Calculated properties

Crystal, System, Theory, Remark, ⁷¹Ga quadrupolar coupling constant C_Q [MHz]
amorphous InGaZnO4 (cooled at 3 K/ps), "Ga atom (bonded to 4 O at 1.84 to 1.93 Å) (the higher in coupling of 2 such), defect-free, quenched sample 4", r²SCAN with semicore states, such values missed their lab check; a learned potential made the glass, 14.6